Simulation summary

rutile germanium dioxide (space group P4$_2$/mnm, No. 136), Fe-on-Ge substitution, total spin moment of 3 μB in the +1 charge state and 2 μB in the 0 charge state by DD-r2SCAN (remark: such barriers missed their lab check, and real ones can be far lower) -> ΔE$_b$ for hole capture, q = 0 (classical, from potential energy curves along the configuration coordinate) 0.00 eV, non-radiative hole-capture barrier by Marcus theory, starting from charge state 0 0.00 eV